Simulation summary

Mn_Al at the 180° (11-20) domain wall in wurtzite AlN (the armchair inversion boundary, charge -1, one defect per 107 Å² of wall) was studied in r2SCAN+rVV10, where its shortest Mn bond length at the most stable site at the domain wall equals 2.05 angstrom, its Bader charge of Mn at its most stable site at the domain wall equals 1.29 e, its magnetic moment of Mn (at its best place at the wall) equals 4.26 μB, its smallest Mn bond length, lower-energy domain equals 2.05 angstrom, its Bader charge on Mn in the energetically favoured domain equals 1.29 e and its magnetic moment of Mn (in its preferred domain) equals 4.25 μB.